Simulation summary

When the (100) surface of PtPdGeSi [Pmn21] (8.9 Å film) is calculated with GGA-PBEsol, the N(E) within ~0.2 eV of EF is 0.418 states/eV per atom.